Q: What does rev-vdW-DF2 give for the reaction MoI2* → MoI* + I* on Si-terminated Mo5Si3(110) (remark: the barrier may be too low, as DFT didn't follow the whole path)?
A: The length of the breaking Mo-I bond in the transition state is 4.02 Å, the TS imaginary mode frequency with a frozen slab (absolute value) is 25 cm^-1, the net adsorbate charge at the transition state from Bader analysis is -0.54 e and the ZPE difference between transition state and initial state is -0.01 eV.